Simulation summary

| crystal | system | theory | remark | Ec,int from the path's maximum slope, forward direction [MV/cm] | Ec,int from the path's maximum slope, backward direction [MV/cm] |
|---|---|---|---|---|---|
| wurtzite AlN with Ca on 16.7% of the cation sites and Zr on 16.7% of the cation sites | (0001) film at -2% biaxial strain, one quasi-random Al32Ca8Zr8N48 cell, uniform polarization reversal through the layered hexagonal structure | r2SCAN+rVV10 | this method missed its lab check; real films switch at far lower fields | 34.5 | 36.8 |
| wurtzite ZnO co-doped with Na (8.33% of cation sites) and In (8.33% of cation sites) | σ = 0, Zn40Na4In4O48 SQS (one configuration), homogeneous P reversal, wurtzite → h-BN-like → inverted wurtzite | r2SCAN+rVV10 | this method missed its lab check; real films switch at far lower fields | 11.2 | 9.2 |
| wurtzite Al0.75Sc0.25N co-doped with Zn (8.33% of cation sites) and Zr (8.33% of cation sites) | σ = 0, Al28Sc12Zr4Zn4N48 SQS (one configuration), homogeneous P reversal, wurtzite → h-BN-like → inverted wurtzite | r2SCAN+rVV10 | this method missed its lab check; real films switch at far lower fields | 11.5 | 11.0 |
| polar orthorhombic (Pca21) Hf0.5Zr0.5O2 with Y on 12.5% of the cation sites and F on 6.25% of the anion sites | stress-free, one quasi-random Hf14Zr14Y4O60F4 cell, uniform polarization reversal through the tetragonal structure | PBEsol | the same calculation in r2SCAN+rVV10 missed its lab check; the tetragonal structure is distorted; real films switch at far lower fields | 10.7 | 11.3 |